First-principles data

Task: estimate the DFT (r2SCAN) result for a (001) slab of tetragonal Cd₄SnSe₅ [I4/mmm] (14.2 Å thick film).
Answer: average DOS within approximately ±0.2 eV of the Fermi level 0.143 states/eV per atom

Q: What does HISS give for a (101̄1) slab of rhombohedral W₇Cr₆ [R3̄m] (8.2 Å thick film)?
A: The average DOS within approximately ±0.2 eV of the Fermi level is 0.520 states/eV per atom.

Q: What does PBEsol+DMFT give for a (101̄0) slab of trigonal MnNi₃Ga₂ [P3̄m1] (3.5 Å thick film)?
A: The max. long-lived d moment (PM state) is 3.646 Bohr magnetons and the largest unscreened (instantaneous) d-shell local moment is 3.774 Bohr magnetons.

Task: estimate the DFT (r2SCAN) result for a Vac_Ni (q = 0) center (7-fold site) in trigonal Hf₂CoNi₂Si₄ [P3m1] (36-atom host supercell).
Answer: average DOS within approximately ±0.4 eV of the Fermi level 0.493 states/eV per atom

Q: What does SCAN+rVV10 give for a Vac_Na (q = 0) center (site 5 of 5) in triclinic Na₄NiTeO₆ [P1̄] (48-atom host supercell)?
A: The net spin magnetic moment per cell is 7 Bohr magnetons and the highest spin moment of any atom is 1.661 Bohr magnetons.

Q: What does DFT-PBEsol give for orthorhombic Hf₂Ti₄SiGeO₁₆ [Immm]?
A: The onset energy of strong light absorption (abs. coeff. 10/μm) is 3.035 eV, the R at 589 nm is 21.61 %, the 589 nm refractive index is 2.737, the optical constant k at λ = 589 nm is 0.004, the 193 nm refractive index is 2.413 and the optical constant k at λ = 193 nm is 1.255.

Task: estimate the DFT (r2SCAN) result for orthorhombic TiV₄Mo [Cmmm].
Answer: average DOS within approximately ±0.4 eV of the Fermi level 1.274 states/eV per atom and mixing enthalpy with respect to Cmmm V₅Mo and Cmmm Ti₅Mo 19.58 meV per atom

Q: What does r2SCAN+SOC give for a neutral N interstitial in Y3SeS2 [P-3m1] (24-atom cell, from the pure elements) (remark: doubtful: it includes the strain energy of another functional's geometry)?
A: The energy of formation is -0.92 eV.